PBEsol+DMFT run on GaCo₂Hf (space group Pm3̄m) finished: maximum dynamically screened moment of a d shell in the paramagnetic state = 0.327 μB, instantaneous d-shell moment (maximum over sites) = 1.426 μB, quasi-particle mass in units of the bare band mass = 1.543
PBEsol+DMFT run on Co₃Nb (space group I4/mmm), at 4.5 GPa finished: maximum dynamically screened moment of a d shell in the paramagnetic state = 0.414 μB, instantaneous d-shell moment (maximum over sites) = 1.724 μB, quasi-particle mass in units of the bare band mass = 1.621
PBEsol+DMFT run on ZrFeCo4 (space group F-43m), -3.6% biaxial strain in the (001) plane finished: maximum dynamically screened moment of a d shell in the paramagnetic state = 2.499 μB, instantaneous d-shell moment (maximum over sites) = 2.723 μB
PBEsol+DMFT run on ZnRu₅Hf₄ (space group P4/mmm) finished: maximum dynamically screened moment of a d shell in the paramagnetic state = 0.081 μB, instantaneous d-shell moment (maximum over sites) = 1.450 μB, quasi-particle mass in units of the bare band mass = 1.103